DFT results

Task: estimate the ωB97M-V/SMD//B3LYP-D4 result for cleavage of the Si–O bond in Si(CH3)(OH)2-OSiH3, a molecular model of low-k organosilicate glass, by aqueous HF (1 further explicit water, etchant at 1 mol/L, associative path) (remark: this method missed its lab check).
Answer: electronic energy of the reactant complex relative to the separated reactants -28.2 kJ/mol, electronic energy of the first transition state relative to the separated reactants (Si-F forms and 2 H transfers) 32.6 kJ/mol, electronic energy of the intermediate relative to the separated reactants (adduct) 6.7 kJ/mol, electronic energy of the second transition state relative to the separated reactants (Si-O breaks and 2 H transfers) 24.4 kJ/mol and electronic energy of the product complex relative to the separated reactants -42.7 kJ/mol

Task: estimate the r2SCAN+rVV10 result for SiMe3(NHSiMe3) adsorbed on fluorinated anatase TiO2(101), with 5.2 terminal F and 5.2 bridging F per nm² (coverage 0.86 per nm², intact) (remark: not checked against measurements; the gap nearly closes, so it's sensitive to the cell and method).
Answer: adsorption energy (negative if bound) -0.70 eV

Q: What does DD-PBE0 on HSE06 geometries give for Al on Hf's site next to N on O's site in HfZrO4 (Pc) (polar orthorhombic phase, Hf and Zr in alternate (001) planes, charge +1, spin 1/2, on the O site with 2 Hf and 1 Zr at a mean 2.11 Å, about C1 symmetry, nucleus: Zr with 6 O at 2.03 to 2.22 Å and 1 N at 2.36 Å, 2.36 Å from the atom with the most spin) (remark: the isotropic part lacks core polarization)?
A: The axial ⁹¹Zr hyperfine coupling b (A∥ = a + 2b) is 0.45 MHz.

Task: estimate the ωB97M-V/SMD//B3LYP-D4 result for the fifth intermediate in the aqueous cleavage of the Si-O bond of Si(NH2)(OH)2-OSiH3 (a cluster model of silicon oxynitride) by H3PO4 with H3O⁺ (3 further explicit waters, etchant at 1 mol/L, its parts already together, associative path; at this point: adduct).
Answer: Si-O Wiberg bond order (bond to the leaving group) 0.38, intrinsic atomic orbital charge on the central Si 1.88 e and intrinsic atomic orbital charge on the leaving O -0.82 e

Task: estimate the PBEsol result for a Ni interstitial defect in zinc-blende AlP (F-43m, #216) (neutral).
Answer: on-site force constant of Ni (in any direction) 1.7 eV/Å²

Q: What does HSE06 on r2SCAN geometries give for an O atom (bonded to 3 In; 3.01 Å from the defect) at interstitial H (charge +1; as a hydroxyl; nearest metals Zn at 2.5 Å, In at 2.7 Å, Zn at 2.7 Å, In at 2.8 Å and Ga at 3.1 Å) in amorphous In-Ga-Zn oxide (In:Ga:Zn = 2:3:1) (remark: such values missed their lab check; a learned potential made the glass; includes a lasting rearrangement of the glass)?
A: The quadrupole coupling C_Q of ¹⁷O is 5.43 MHz.

Q: What does r2SCAN+rVV10 give for the reaction Ni* + F* + Si(CH3)3(OCH3)(g) → Ni(OCH3)* + SiF(CH3)3(g) at a top Ni atom (originally bonded to 5 F) on (110) NiF2 surface (1.20 nm² cell) (remark: not checked against measurements)?
A: The reaction energy of the ligand's uptake is -0.62 eV.

Q: What does r2SCAN on HSE06 geometries give for a substitutional Tc impurity at the Zn site in B4 ZnO (charge +2, spin 1/2, about Cs symmetry, nucleus: O with 1 Tc at 1.84 Å and 3 Zn at 2.08 to 2.19 Å, 1.84 Å from the atom with the most spin) (remark: the ground state is unsure)?
A: The quadrupole coupling eQVzz/h of ¹⁷O is 3.12 MHz and the net spin on the atom (in its Voronoi cell) is 0.093 electrons.

Q: What does r2SCAN+rVV10 give for the reaction F(g) → F(surface) on Ir(111), with a quarter layer of O in fcc hollows (2×2), after adsorbing 23.6 F per nm² (1.02 nm² cell) (remark: this method missed its lab check; a rebuilt layer, which a real surface needn't reach)?
A: The mean reaction energy (from zero up to this coverage) is -2.98 eV.

Q: What does r2SCAN+rVV10 give for the reaction 1/2 I2(g) → I(surface) on initially bare InP(110), after adsorbing 1.4 I per nm² (1.47 nm² cell) (remark: this method missed its lab check on metals)?
A: The mean reaction energy (from zero up to this coverage) is -1.19 eV.

Task: estimate the r2SCAN+rVV10 with HSE06 band edges result for a Ru interstitial defect in rock-salt PbS (in the growth that favours it most, with chemical potentials relative to the elements of 0 eV for Ru) (remark: a lower state may be missing; not checked against measurements).
Answer: formation energy with Fermi level at valence band top (charge +4) 2.32 eV, formation energy with Fermi level at valence band top (charge +3) 2.10 eV, formation energy with Fermi level at valence band top (charge +2) 2.33 eV, formation energy with Fermi level at valence band top (charge +1) 2.78 eV and formation energy with Fermi level at valence band top (charge 0) 3.12 eV

Task: estimate the PBEsol on r2SCAN+rVV10 geometries result for the Pt(111)/Pca2_1-Hf0.5Zr0.5O2(111)/Pt(111) junction in short circuit (6 cation planes thick, ordered alloy, fcc Pt strained to fit the film, abrupt single-domain model, polarization counted from cubic fluorite, with Nb in place of all the outermost cations and 1/2 O added for each outermost cation at its top interface, polarized toward the top interface) (remark: not checked against measurements; an electrode reconstructed; rough, as the potential in the film isn't linear; the film became distorted at an interface).
Answer: out-of-plane electric field in the film (negative if it opposes the polarization) -3.2 MV/cm